amorphous SiO2 with 2.1 OSiMe3 and 2.1 OH per nm², C atom (in C5H10O2; bonded to 4 C) of reacted tBuCOOH (turned into C6H13O2 (with CH3 from the slab, on Si)), coverage 0.69 per nm²
functional: PBEsol ΔSCF on r2SCAN+rVV10 geometries
remark: its lab check passed, but had no case like this; one small patch, and a learned potential made the glass; the surface is metastable, as it has a lower form; other products may be lower
BE(C 1s) relative to E_vac of the surface prior to adsorption (single-line experimental calibration): 289.76 eV

clean (001) face of HfO2 in the monoclinic phase, C atom (bonded to H and 3 F) of intact adsorbed CHF3, θ = 0.95 nm⁻²
functional: r2SCAN ΔSCF on r2SCAN+rVV10 geometries
remark: its lab check passed, but had no case like this; the surface is metastable, as it has a lower form; a bond of the surface opens; less sure, as electrons probably drifted into a level that the hole pulls down
BE(C 1s) relative to E_vac of the surface prior to adsorption (single-line experimental calibration): 299.13 eV

clean (101)-oriented anatase-type TiO2 surface, C atom (bonded to 3 H and C; one of 2 alike) of intact adsorbed iPrOH, θ = 0.86 nm⁻²
functional: r2SCAN ΔSCF on r2SCAN+rVV10 geometries
BE(C 1s) relative to E_vac of the surface prior to adsorption (single-line experimental calibration): 290.31 eV

bare Ir(111) slab, C atom (in C11H10Co2O5; bonded to 2 C and 2 Co) of the adsorbed product of the step CCTBA → CO* + C11H10Co2O5* (CCTBA dissociates at its Co-C bond), θ = 0.98 nm⁻²
functional: RPBE ΔSCF on r2SCAN+rVV10 geometries
remark: its lab check passed, but had no case like this; the product may have lower forms
C 1s core-level binding energy (CLBE, Fermi-level reference, aligned to one measured peak): 283.55 eV

amorphous Ta2O5 with 4.7 OH per nm², C atom (in C3H8AlO2; bonded to H, O and 2 C) of the adsorbed product of the step O-AlMe(OiPr)* + H2O → O-Al(OH)(OiPr)* + CH4 (earlier: AlMe2(OiPr) monomer binds at O-H and loses Me as CH4), coverage 0.79 per nm²
functional: r2SCAN ΔSCF on r2SCAN+rVV10 geometries
remark: its lab check passed, but had no case like this; one small patch, and a learned potential made the glass; the surface is metastable, as it has a lower form; the product may have lower forms
BE(C 1s) relative to E_vac of the surface prior to adsorption (single-line experimental calibration): 290.76 eV

bare Mo(110) slab, C atom (bonded to 3 H and C; one of 3 alike) of intact adsorbed tBuOH, θ = 0.89 nm⁻²
functional: PBEsol ΔSCF on r2SCAN+rVV10 geometries
remark: its lab check passed, but had no case like this
C 1s core-level binding energy (CLBE, Fermi-level reference, aligned to one measured peak): 284.85 eV

hydroxylated hexagonal La2O3(0001), with 10.0 OH per nm², C atom (in C9H24HfN3; bonded to 2 H, N and C; one of 3 alike) of the adsorbed product of the step O-H* + Hf(NEtMe)4 → O-Hf(NEtMe)3* + HNEtMe, coverage 0.83 per nm²
functional: r2SCAN ΔSCF on r2SCAN+rVV10 geometries
remark: its lab check passed, but had no case like this; one of several forms of this termination; the surface is metastable, as it has a lower form; the product may have lower forms; a little less sure, as it converged slowly
BE(C 1s) relative to E_vac of the surface prior to adsorption (single-line experimental calibration): 289.41 eV

distorted, bare (100) slab of cubic TaN, C atom (bonded to H, O and 2 C) of intact adsorbed AlMe2(OiPr), θ = 0.65 nm⁻²
functional: PBEsol ΔSCF on r2SCAN+rVV10 geometries
remark: its lab check passed, but had no case like this; the thin slab distorts; the surface is metastable, as it has a lower form; the slab is probably too thin, so it may be 0.4 eV off; the hole is probably overscreened in this small cell
C 1s core-level binding energy (CLBE, Fermi-level reference, aligned to one measured peak): 287.26 eV

β-Si3N4 (0001) surface without adsorbates, C atom (bonded to H and C, and to Si of the surface) of intact adsorbed dicobalt hexacarbonyl tert-butylacetylene, θ = 0.67 nm⁻²
functional: r2SCAN ΔSCF on r2SCAN+rVV10 geometries
remark: its lab check passed, but had no case like this; the surface is metastable, as it has a lower form; partly dissociated, with a bond stretched by over 18%; at best metastable, as a reacted form is lower; a bond of the surface opens
BE(C 1s) relative to E_vac of the surface prior to adsorption (single-line experimental calibration): 287.81 eV

bare Cu2O(111), C atom (bonded to 2 C and N) of intact adsorbed aniline, coverage 0.81 per nm²
functional: HSE06 ΔSCF on r2SCAN+rVV10 geometries
remark: its lab check passed, but had no case like this; another termination may be more stable; the surface is metastable, as it has a lower form; includes a rearrangement of the slab; less sure, as electrons probably drifted into a level that the hole pulls down
BE(C 1s) relative to E_vac of the surface prior to adsorption (single-line experimental calibration): 291.28 eV

pristine GaAs (110) facet, C atom (bonded to 3 H and Al; one of 2 alike) of intact adsorbed AlMe3, θ = 0.74 nm⁻²
functional: r2SCAN ΔSCF on r2SCAN+rVV10 geometries
remark: its lab check passed, but had no case like this
BE(C 1s) relative to E_vac of the surface prior to adsorption (single-line experimental calibration): 288.45 eV

clean (11-20) surface of the 4H polytype of SiC, C atom (in CH3; bonded to 3 H, and to Si of the surface) of reacted SiMe3Cl (split into C2H6ClSi (on C and Si) and CH3 (on Si)), θ = 0.93 nm⁻²
functional: HSE06 ΔSCF on r2SCAN+rVV10 geometries
remark: its lab check passed, but had no case like this; other products may be lower
BE(C 1s) relative to E_vac of the surface prior to adsorption (single-line experimental calibration): 288.79 eV
ΔBE(C 1s) vs. the substrate peak: 0.89 eV

pristine GaN (10-10) facet, C atom (bonded to 3 F and C; one of 2 alike) of intact adsorbed hexafluoroacetylacetone (enol), θ = 1.01 nm⁻²
functional: PBEsol ΔSCF on r2SCAN+rVV10 geometries
remark: its lab check passed, but had no case like this; at best metastable, as a reacted form is lower; less sure, as electrons probably drifted into a level that the hole pulls down
BE(C 1s) relative to E_vac of the surface prior to adsorption (single-line experimental calibration): 296.71 eV

bare Pt(111), C atom (in CH3; bonded to 3 H, and to Pt of the surface; one of 2 alike) of reacted AlMe3 (split into CH3Al (on Pt) and 2 × CH3 (on Pt)), coverage 0.94 per nm²
functional: PBEsol ΔSCF on r2SCAN+rVV10 geometries
remark: its lab check passed, but had no case like this; other products may be lower
C 1s core-level binding energy (CLBE, Fermi-level reference, aligned to one measured peak): 283.01 eV

bare Pd(111) slab, C atom (bonded to 3 H and Si; one of 2 alike) of intact adsorbed SiMe2(NMe2)2, θ = 0.95 nm⁻²
functional: r2SCAN ΔSCF on r2SCAN+rVV10 geometries
remark: its lab check passed, but had no case like this
C 1s core-level binding energy (CLBE, Fermi-level reference, aligned to one measured peak): 284.23 eV

bare InAs(110), C atom (in C2H6N; bonded to 3 H and N; one of 2 alike) of the adsorbed product of the step SiMe3(NMe2) → SiMe3* + NMe2*, coverage 0.64 per nm²
functional: PBEsol ΔSCF on r2SCAN+rVV10 geometries
remark: its lab check passed, but had no case like this; the product may have lower forms
BE(C 1s) relative to E_vac of the surface prior to adsorption (single-line experimental calibration): 289.52 eV

bare Ge(100), with buckled dimers (p(2×2)), C atom (bonded to 2 C and Co, and to Ge of the surface) of intact adsorbed dicobalt hexacarbonyl tert-butylacetylene, coverage 0.78 per nm²
functional: HSE06 ΔSCF on r2SCAN+rVV10 geometries
remark: its lab check passed, but had no case like this; partly dissociated, with a bond stretched by over 18%
BE(C 1s) relative to E_vac of the surface prior to adsorption (single-line experimental calibration): 288.70 eV

bare W(110) slab, C atom (bonded to H, 2 C and Mo; C-C 1.39 to 1.42 Å, C-Mo 2.42 Å; one of 5 alike) of intact adsorbed Mo(C6H6)2, θ = 0.88 nm⁻²
functional: r2SCAN ΔSCF on r2SCAN+rVV10 geometries
remark: its lab check passed, but had no case like this; partly dissociated, with a bond stretched by over 18%; a charge-transfer final state, so the main line may lie higher
C 1s core-level binding energy (CLBE, Fermi-level reference, aligned to one measured peak): 285.06 eV

surface-hydroxylated (0001) α-Al2O3 (areal density of bridging OH = 15.3 nm⁻²), C atom (in a molecule with no bond to the surface; bonded to 3 H and Al; one of 3 alike) of intact adsorbed Al2Me6, θ = 0.73 nm⁻²
functional: r2SCAN ΔSCF on r2SCAN+rVV10 geometries
remark: its lab check passed, but had no case like this; partly dissociated, with a bond stretched by over 18%
BE(C 1s) relative to E_vac of the surface prior to adsorption (single-line experimental calibration): 287.41 eV

bare Co(0001) slab, C atom (in C2H6Ga; bonded to 3 H and Ga; one of 2 alike) of the adsorbed product of the step GaMe3 → GaMe2* + Me*, θ = 1.19 nm⁻²
functional: PBEsol ΔSCF on r2SCAN+rVV10 geometries
remark: its lab check passed, but had no case like this; the product may have lower forms
C 1s core-level binding energy (CLBE, Fermi-level reference, aligned to one measured peak): 283.20 eV

fluorinated bixbyite Y2O3(111), with 3.1 bridging F per nm², C atom (in C5H7O2; bonded to H and 2 C) of reacted acetylacetone (enol) (split into C5H7O2 (on Y) and H (on O)), coverage 0.52 per nm²
functional: PBEsol ΔSCF on r2SCAN+rVV10 geometries
remark: its lab check passed, but had no case like this; other products may be lower
BE(C 1s) relative to E_vac of the surface prior to adsorption (single-line experimental calibration): 289.18 eV

Si(100)-2×1 surface saturated with H–Si–Si–OH dimers, all oriented the same way within a row, C atom (in a molecule with no bond to the surface; bonded to 2 H, N and C; one of 3 alike) of intact adsorbed NEt3, θ = 0.85 nm⁻²
functional: HSE06 ΔSCF on r2SCAN+rVV10 geometries
remark: the surface is metastable, as it has a lower form
BE(C 1s) relative to E_vac of the surface prior to adsorption (single-line experimental calibration): 290.54 eV

hydroxylated (-111) face of monoclinic-phase ZrO2 bearing 4.5 bridging OH groups per square nanometer, C atom (bonded to 2 H, C and Al; C-C 1.53 Å, C-Al 2.01 Å) of intact adsorbed AlEt3, θ = 0.75 nm⁻²
functional: HSE06 ΔSCF on r2SCAN+rVV10 geometries
remark: its lab check passed, but had no case like this; a bond of the surface opens
BE(C 1s) relative to E_vac of the surface prior to adsorption (single-line experimental calibration): 287.76 eV

Ru(0001)-(1×1)-H with H in all fcc hollows, C atom (in a molecule with no bond to the surface; bonded to 3 H and O; 7.3 Å above the adsorbate-free surface's top heavy atom) of intact adsorbed Hf(OMe)4, θ = 0.99 nm⁻²
functional: r2SCAN ΔSCF on r2SCAN+rVV10 geometries
remark: its lab check passed, but had no case like this; the hole is probably overscreened in this small cell; a charge-transfer final state, so the main line may lie higher
C 1s core-level binding energy (CLBE, Fermi-level reference, aligned to one measured peak): 287.55 eV